Calculated properties

NaLi2Se8S (Imm2) / r²SCAN (remark: doubtful: the cell and its end members may not have kept one structure) / energy of mixing from NaLi2Se9 and NaLi2S9 in the Imm2 structure: 16.23 meV/atom